Calculated properties

[r2SCAN] LuTaN2 [P63/mmc]: mass density = 13.80 g/cc, formation energy with respect to competing phases = -13 meV per atom, crystal binding energy relative to isolated atoms = 7.19 eV atom⁻¹
[r2SCAN] defect chalcopyrite cadmium indium telluride: mass density = 5.56 g/cc, formation energy with respect to competing phases = -18 meV per atom, crystal binding energy relative to isolated atoms = 2.65 eV atom⁻¹; vs expt.: density 5.9 g/cm³ (defect chalcopyrite)
[PBEsol] NiTe6Y2 [Amm2]: mass density = 6.97 g/cc, density of states at the Fermi energy = 0.38 per eV per atom
[r2SCAN+rVV10] LiPt2S3 [P63mc]: mass density = 7.47 g/cc, formation energy with respect to competing phases = 68 meV per atom, crystal binding energy relative to isolated atoms = 4.53 eV atom⁻¹
[r2SCAN+rVV10] Cs2NaAlAs2 [Ibam]: mass density = 4.23 g/cc, formation energy with respect to competing phases = -66 meV per atom, crystal binding energy relative to isolated atoms = 2.84 eV atom⁻¹
[r2SCAN] CsNbO8P2 [C2/m]: mass density = 3.40 g/cc, formation energy with respect to competing phases = -23 meV per atom, crystal binding energy relative to isolated atoms = 5.67 eV atom⁻¹
[r2SCAN+rVV10] ordered Cs0.5Rb0.5Cl [Fm-3m]: mass density = 3.76 g/cc, formation energy with respect to competing phases = 13 meV per atom, crystal binding energy relative to isolated atoms = 3.36 eV atom⁻¹
[r2SCAN] BHf3N [R-3m]: mass density = 12.76 g/cc, crystal binding energy relative to isolated atoms = 7.13 eV atom⁻¹, density of states at the Fermi energy = 0.637 per eV per atom